{"compound": "orthorhombic AmPN3", "space_group": "#20", "method": "r2SCAN", "americium site moment [μ_B]": 4.84}